Simulation summary

Compound, Symmetry, Functional, Nearest neighbours (Ru–F) [Å], Nearest neighbours (Ca–F) [Å]
RuCaF5, C2/c, r²SCAN, 1.96, 2.20